Relaxed structures from a DFT study of the recoil ejection of HfCl3 from the surface of initially bare amorphous HfO2, then modified (O replaced by 2 Cl: 5.0 per nm²)

They can include metastable forms, forms that only their symmetry keeps from distorting, and reference structures, such as a clean host or a free molecule. Many lattices were held, and may come from another functional. Learned potentials proposed many of the starting structures, and made any amorphous part.

A slab (12 Cl, 6 H, 28 Hf and 53 O atoms), relaxed in r2SCAN with the first 49 atoms held:
99
Lattice="11.0452 0 0 -0.3012 10.8186 0 0 0 28.2" pbc="T T F"
H 3.936 6.808 2
O 4.147 7.473 2.655
H 0.503 1.544 3.021
H 2.618 3.776 3.006
O 1.034 0.885 3.479
O 1.971 3.436 3.627
H 6.892 8.544 3.691
O 1.544 9.102 3.869
O 9.528 8.735 4.066
Hf 3.057 7.979 4.209
H 4.377 10.627 4.22
O 2.018 6.307 4.3
O 4.565 9.685 4.311
O 6.901 8.257 4.61
Hf -0.088 9.996 4.559
O 10.165 4.413 4.75
Hf 2.333 1.742 4.914
O 4.261 1.958 4.916
Hf 1.026 4.792 4.981
H 6.879 6.044 4.958
O 9.872 0.572 5.287
O 6.962 5.309 5.578
O 7.571 2.533 5.751
Hf 8.725 8.243 5.782
O 1.72 0.124 5.932
Hf 5.617 9.168 6.042
O 1.548 3.061 6.13
Hf 8.717 4.309 6.109
O 3.958 7.954 6.117
Hf 5.618 2.347 6.356
O 9.403 6.454 6.389
O 10.53 9.066 6.431
O 5.564 0.263 6.567
Hf 8.797 1.012 6.78
O 7.66 9.826 6.836
O 0.983 5.385 6.872
O 5.046 4.194 6.951
O 6.887 7.56 6.973
O 9.74 2.813 7.216
Hf 6.206 5.764 7.69
O 1.466 8.172 7.661
Hf 0.733 10.249 7.7
Hf -0.152 6.857 7.828
Hf 0.517 3.438 7.92
O 7.726 4.499 7.956
O 4.279 2.079 8.061
O 6.846 1.814 8.203
Hf 3.387 7.977 8.179
O 5.192 9.052 8.168
O 9.987 0.177 8.24
O 1.022 1.465 8.309
O 4.188 6.144 8.335
O 2.827 10.202 8.578
Hf 5.172 0.311 8.654
O 10.371 5.084 8.713
Hf 4.05 3.936 8.805
O 9.371 8.087 8.752
Hf 7.347 8.689 8.801
O 2.13 3.999 9.141
Hf 7.536 3.102 9.523
O 6.681 6.876 9.499
O 6.628 10.469 9.525
O 5.862 4.396 9.666
O 0.442 9.893 9.715
Hf 10.797 1.07 9.952
O 0.026 3.13 10.03
O 0.248 7.009 10.082
O 8.877 1.743 10.172
O 2.844 8.183 10.23
O 4.4 0.338 10.595
O 3.852 2.929 10.681
O 8.273 4.714 10.739
Hf 10.323 5.006 10.727
Hf 10.053 8.697 10.682
O 8.047 8.964 10.743
Hf 2.285 10.184 10.668
O 6.516 1.903 10.871
O 1.609 1.175 11.006
Hf 7.968 0.186 11.133
Hf 1.879 3.199 11.14
Hf 6.569 5.734 11.146
Cl 3.983 5.761 11.415
O 9.676 10.632 11.368
O 1.203 5.109 11.478
Hf 1.796 7.037 11.491
Hf 4.888 1.798 11.932
O 0.907 8.842 12.043
Cl 9.619 6.83 12.392
Cl 10.428 3.359 12.706
Cl 6.393 7.364 12.839
Cl 6.119 3.892 12.964
Cl 3.257 10.267 13.068
Cl 6.753 0.271 13.27
Cl 2.98 2.792 13.409
Cl 2.206 6.97 13.94
Cl 0.367 0.558 14.137
Hf 1.016 9.276 14.241
Cl 10.211 8.263 15.196
Cl 2.287 9.539 16.176
